First-principles data

Formula & Space group & Case & Method & Remark & Mean phonon-defect scattering rate from the mass change alone (2 THz) [ns⁻¹] & Mean phonon-defect scattering rate from the mass change alone (3 THz) [ns⁻¹] & Mean phonon-defect scattering rate from the mass change alone (4 THz) [ns⁻¹] & Mean phonon-defect scattering rate from the mass change alone (6 THz) [ns⁻¹] & Mean phonon-defect scattering rate from the mass change alone (8 THz) [ns⁻¹] & Mean phonon-defect scattering rate from the mass change alone (12 THz) [ns⁻¹] \\
\hline
4H-carborundum & P6$_{3}$mc & F$_{C}$ defect, 4H polytype, hexagonal (h) C site, charge +3, no free-carrier scattering, 1e20 defects/cm³ & r2SCAN + T-matrix and Boltzmann transport & this method missed its lab check on dopants that give free carriers; rough, as a distortion around the defect is nearly unstable & 0.0044 & 0.023 & 0.075 & 0.44 & 2.4 & 2.5 \\